rhombohedral PdSrH6 (No. 166) by HSE06+BSE -> refractive index at λ = 589 nm from the Bethe–Salpeter equation 2.691